Calculated properties

| compound | case | theory | remark | frequency at which the cumulative κL reaches 50% of its total [THz] | phonon mean free path Λ corresponding to a normalized cumulative thermal conductivity of 50% [nm] |
|---|---|---|---|---|---|
| 4H-carborundum | As_{Si}, polytype 4H, cubic (k) Si site, charge state +1, N_def = 1E20 cm^-3, temperature 300 K, RTA solution, carrier scattering of phonons omitted | HSE06 (partly with r2SCAN force constants) + T-matrix and Boltzmann transport | the same calculation in r2SCAN missed its lab check on dopants that give free carriers; the defect's scattering is probably a little low | 3.2 | 1100 |